formula & symmetry & method & volume [Å³/atom] \\
\hline
La12Si6Bi & Im-3 & r²SCAN & 30.7 \\